Simulation summary

DFT-PBE predicts that TaTi2HfSi8 (#6) has a mean density of states in a window of roughly ±0.4 eV centred on EF of 0.356 states/eV per atom.
AM05 gives a Mo atom occupying a Fe lattice site in Heusler AlFe2Mn (#225) (1/16 substitution) (remark: not the ground state; doubtful) a mean density of states in a window of roughly ±0.4 eV centred on EF of 0.979 states/eV per atom, a spin polarisation near the Fermi level of 65.40 %, a net spin magnetisation per cell of 14.63 Bohr magnetons and a maximum atom-resolved spin moment of 2.207 Bohr magnetons.
DFT-PBEsol predicts that TiZrHf2O8 (#25) (remark: doubtful: it includes the strain energy of another functional's geometry) has a formation energy per atom of -3.25 eV atom⁻¹.
optB88-vdW gives a Nb atom occupying a W lattice site (site 1 of 3) in MoW3Se6Te2 (#156) (1/9 substitution) a computed energy separation between the highest filled and lowest empty states of 0.000 eV.
PBE+D3(BJ) gives a sheet of ZrSeTe (P3m1) (4 layers) a cleavage energy of 0.52 J/m2.
optB88-vdW predicts that the (010) surface of InSn (C2/m) (6.6 Å film) (remark: doubtful: the k-mesh, or the interpolation on it, may be too coarse) has a mean density of states in a window of roughly ±0.2 eV centred on EF of 0.471 states/eV per atom.
In experiments on bulk GaAs0.5Sb0.5 (alloy, F-43m), the band gap is 0.81 eV. DFT-r2SCAN gives Ga2AsSb(11-20) (#160) (6.3 Å slab) a computed min. direct gap of 0.565 eV.
DFT-PBE predicts that the (100) surface of NbW (Cmmm) (11.2 Å film) has a mean density of states in a window of roughly ±0.2 eV centred on EF of 1.171 states/eV per atom.